formula, symmetry, functional, min. optical phonon freq. at Γ (imag. as negative) [cm⁻¹]
BaPtPb3, I4mm, optPBE-vdW, 30.63